Compound & Symmetry & Method & Volume [Å^3/atom] \\
\hline
tetragonal Al4SbTe3 & I4/mmm & PET-MAD-S 1.6 (machine-learned potential) & 24.1 \\
Rb2PdBr3I & Amm2 & PET-MAD-S 1.6+D3(BJ) (machine-learned potential) & 37.5 \\